Computed values

* Ba4CoCuAg2N2 [I4/mmm]: SevenNet-l3i5 (machine-learned potential) bulk modulus 40 GPa
* Mg6GeO8 [Fm-3m]: PET-OMat-S (machine-learned potential) bulk modulus 135 GPa
* TaTi2Al4 intermetallic [I4/mmm]: DFT-PBEsol bulk modulus 130 GPa
* W2Co intermetallic [Fmmm]: DFT-PBEsol bulk modulus 310 GPa
* Zn2PbSiN4 [Pm]: PET-OMAD-S (machine-learned potential) bulk modulus 131 GPa
* TaMoAs2 (tantalum molybdenum arsenide) [Imm2]: DFT (LDA) bulk modulus 206 GPa
* IrPtCuAl [Pmmm]: hybrid DFT (HSE06) bulk modulus 230 GPa
* IrNiCuAl3 intermetallic [P4mm]: vdW-DF2 bulk modulus 138 GPa
* MgCd3STe3 [R3m]: PET-OMat-S (machine-learned potential) bulk modulus 37 GPa
* Zr2TiSe3H3I3 [Cm]: rVV10 bulk modulus 43 GPa
* ZrTi3Co4Si4 (zirconium titanium cobalt silicide) [I4mm]: DFT-PBEsol bulk modulus 180 GPa
* RbN3 (rubidium nitride) [P4/mmm]: SevenNet-l3i5+D3(BJ) (machine-learned potential) bulk modulus 22 GPa [measured: RbN3 (I4/mcm): bulk modulus = 24 GPa]
* Cs2CaCl2I2 [I4/mmm]: MACE-MPA-0 (machine-learned potential) bulk modulus 14 GPa
* Ba2AuP [R-3m]: DFT-PBEsol bulk modulus 30 GPa
* Na2InSbI6 [R3]: DFT-PBEsol bulk modulus 14 GPa
* CdZn4Se3Te2 [Imm2]: PET-OMat-S (machine-learned potential) bulk modulus 47 GPa
* Cr2Pt3 [I4/mmm]: PET-OMat-S (machine-learned potential) bulk modulus 224 GPa
* La2InSi2 [Immm]: DFT-PBEsol bulk modulus 72 GPa
* PdNi2InSb (palladium nickel indium antimonide) [P3m1]: HSE12 bulk modulus 136 GPa
* HfTaNi4Si4 [Cmmm]: MACE-MPA-0 (machine-learned potential) bulk modulus 170 GPa
* CaPdAuAg intermetallic [I-4m2]: PET-MAD-S 1.6 (machine-learned potential) bulk modulus 82 GPa
* SrCa2O3 (strontium calcium oxide) [P-3m1]: MACE-MPA-0+D3(BJ) (machine-learned potential) bulk modulus 106 GPa
* Co2Zn2Ge (cobalt zinc germanide) [P-3m1]: hybrid DFT (HSE06) bulk modulus 145 GPa
* CdZnGeSe4 [I-4]: DFT-PBEsol bulk modulus 39 GPa